Formula, Space group, System, Functional, Remark, Result
fluorine interstitial in low-density a-InGaZnO4 with a density of 4.75 g cm⁻³, -, "site where it relaxes to a fluoride ion in charge state -1, F coordinated to two Zn atoms at 2.00 and 2.07 Å, EF at the CBM, relative to ½F2", HISS, a learned potential made the glass; not checked against measurements; one site in one model, "defect formation energy, q = -1 -3.85 eV"
a single Rh adatom on α-cristobalite SiO2(101) with 2.4 OSiMe3 and 2.4 OH per nm², -, unreacted with the surface, HSE06+D3(BJ)//r2SCAN+rVV10, the same calculation in r2SCAN+rVV10 missed its lab check; an atom lies within the surface; rests on an intact structure that is metastable against reacting with the surface, "atomic binding energy to the surface, referenced to the atom in vacuum (positive if bound) 1.49 eV"
a-Al2O3 with an OH site density of 7.2 sites/nm², -, "reaction O-H* + HfCl4 → O-HfCl3* + HCl at a full inhibitor layer of bis(dimethylamino)dimethylsilane (bound by SiMe2(NMe2)2 + H* → SiC4H12N* + C2H7N; 1.8 per nm²), cell footprint 1.11 nm², gas pressure set to 10 Pa", transition-state theory on ωB97M-V//r2SCAN+rVV10, "not checked against measurements; a lower path may exist; from a constrained structure, not a true saddle; one patch of a glass that a learned potential made; the separated products may be too high; the slab has a lower form; the top may be a constrained point on the way into the layer; with estimated vibrations", "log₁₀ of the net reaction rate per surface site (s⁻¹) at 150 °C, side reactions ignored -2.8; log₁₀ of the net reaction rate per surface site (s⁻¹) at 250 °C, side reactions ignored 0.4; log₁₀ of the net reaction rate per surface site (s⁻¹) at 350 °C, side reactions ignored 1.5"
monoclinic HfO2, P21/c, "Pb_Hf, net magnetization 0 μB (q = 0), 1 μB (q = -1)", HISS, one charge is never the lowest (negative U); the host also self-traps holes; such values missed their lab check, emission FWHM at 0 K for hole capture in charge state -1 0.62 eV
the reaction CH3NC(CH2)NCH3* + O* → CH3NC(CH2)NCH2* + OH* on Ru(10-11), -, -, r2SCAN+rVV10//rev-vdW-DF2, the same calculation in rev-vdW-DF2 missed its lab check, energy barrier measured from the isolated adsorbed reactants 1.45 eV
amorphous 2:1:1 indium-gallium-zinc oxide, -, "O atom (bonded to 1 In, 1 Ga and 1 Zn; 2.92 Å from the defect) at interstitial H (charge +1; as a hydroxyl; nearest metals In at 2.6 Å, Ga at 2.6 Å, In at 2.6 Å, Ga at 2.6 Å and In at 2.9 Å)", r2SCAN, such values missed their lab check; a learned potential made the glass; includes a lasting rearrangement of the glass, ¹⁷O quadrupole coupling constant (C_Q) 6.12 MHz; quadrupolar asymmetry parameter ηQ 0.55
"NH2/H-terminated AlN(10-10) (one NH2 on each top-layer Al, one H on each top-layer N)", -, "C atom (in CH3AlCl; bonded to 3 H and Al) of the adsorbed product of the step N-H* + AlMe2Cl → N-AlMeCl* + CH4, coverage 1.08 × 10¹⁴ cm⁻²", PBEsol ΔSCF on r2SCAN+rVV10 geometries, not checked against measurements; the product may have lower forms, C 1s XPS chemical shift vs. gas-phase Al(CH3)2Cl (its C bonded to 3 H and Al) -2.09 eV
electron-attachment-induced dissociation of gaseous VCl into V⁻ and a neutral chlorine atom, -, -, r2SCAN-D4//ωB97X-D3(BJ), not checked against measurements, thermochemical threshold Eth(0 K) 4.03 eV
amorphous In-Zn oxide (In:Zn = 1:1), -, "O atom (bonded to 1 In and 2 Zn at 1.87 to 2.06 Å), defect-free, quenched sample 1", r2SCAN with semicore states, such values missed their lab check; a learned potential made the glass, ¹⁷O quadrupole coupling constant (C_Q) 3.90 MHz
the reaction HF* → F* + H* on Mo(110) precovered with 11.6 C per nm², -, 1.12 nm² cell, harmonic transition-state theory on r2SCAN+rVV10//rev-vdW-DF2, the same calculation in rev-vdW-DF2 missed its lab check on clean surfaces' barriers; the layer has a lower arrangement that the search missed; the surface itself rearranges; counts from the reactant's rearranged layer; the search may have missed a lower arrangement of the layer; may include a further rebuilding of the surface; any barrier to entering the layer is left out, "log₁₀ of the reaction probability per gas-surface collision at 300 °C, without blocking by the layer -0.2"
single N-for-O substitution in an amorphous oxide with cation composition In:Ga:Zn = 4:1:1, -, O site originally coordinated by two Ga at 1.85 and 1.87 Å and one In at 2.13 Å, r2SCAN, "a learned potential made the glass; not checked against measurements, and a related check on crystals missed; a single hole may be bound too weakly; one site in one model", effective electron correlation energy (U) 0.82 eV
FSG (SiOF) with 7 at.% F (modeled as Si36F8O68), -, "one Kr atom, diffusion bottleneck of a single cell, in an Si7O7 ring, centered 2.02 Å from the closest atom of the guest-free glass, closest contact d(Kr–O) = 2.79 Å", transition-state theory on r2SCAN+rVV10, not checked against measurements; the glass is a bond-switching model; uncertain by an order of magnitude or more; a real film may be far more permeable, "log10 permeability coefficient (mol m⁻¹ s⁻¹ Pa⁻¹) for that cell at 200 °C, dilute gas -27.7; log10 permeability coefficient (mol m⁻¹ s⁻¹ Pa⁻¹) for that cell at 400 °C, dilute gas -23.8; log10 permeability coefficient (mol m⁻¹ s⁻¹ Pa⁻¹) for that cell at 900 °C, dilute gas -19.7"